Calculations on As2O3 in P42/n with HSE06 yield a calculated minimum direct energy gap of 4.72 eV and a calculated band gap in the presence of spin-orbit coupling of 4.69 eV. Experimentally, As2O3 (monoclinic, P21/c) has a band gap of 4.0 eV. Experimentally, As2O3 (phase not stated) has a band gap of 4.0 eV.
With HSE06, we obtain for monoclinic Al2 O12 Se4 Zn1 in #7 a calculated minimum direct energy gap of 5.52 eV and a calculated band gap in the presence of spin-orbit coupling of 5.43 eV.
Calculations on CsRb2Bi in Fm-3m with r2SCAN+rVV10 yield a calculated minimum direct energy gap of 1.02 eV and a calculated band gap in the presence of spin-orbit coupling of 0.50 eV.
With HSE06, we obtain for monoclinic Bi1 Br1 Mo1 O4 in #12 a calculated minimum direct energy gap of 3.67 eV, a calculated band gap in the presence of spin-orbit coupling of 3.13 eV and a calculated minimum direct band gap with spin-orbit coupling of 3.13 eV.
With HSE06, we obtain for triclinic Ag1 Cr1 F6 in #2 a calculated minimum direct energy gap of 2.57 eV.
With HSE06, we obtain for K2CoSe2 in Ibam a calculated minimum direct energy gap of 3.47 eV.
Calculations on GaCr3HfSe8 in R3m with HSE06 yield a calculated minimum direct energy gap of 1.05 eV and a calculated band gap in the presence of spin-orbit coupling of 0.92 eV.
Calculations on trigonal Ba1 Hf1 O8 P2 in #147 with HSE06 yield a calculated minimum direct energy gap of 6.99 eV, a calculated band gap in the presence of spin-orbit coupling of 6.89 eV and a calculated minimum direct band gap with spin-orbit coupling of 6.92 eV.